NO adsorbed on hydroxylated monoclinic HfO2(001), with 7.6 bridging OH per nm², coverage 0.95 per nm², intact | RPBE-D3//r²SCAN+rVV10 (remark: not checked against measurements) | electronic adsorption energy ΔE_ads, exothermic negative -0.31 eV
α-cristobalite SiO2(101) with 4.9 single silanols per nm², reaction O-Al(NMe2)2* + NH3 → O-Al(NH2)(NMe2)* + HNMe2 (co-reactant's ligand exchange; following O-H* + Al(NMe2)3 → O-Al(NMe2)2* + HNMe2; the grafted Al is bonded to one O and one OH of the surface), 1.63 nm² cell | HSE06-D3(BJ)//r²SCAN+rVV10 with a ωB97M-V cluster correction (remark: not checked against measurements; includes a rearrangement of the surface) | adsorption energy E_ads of the reactant (negative = exothermic) -0.93 eV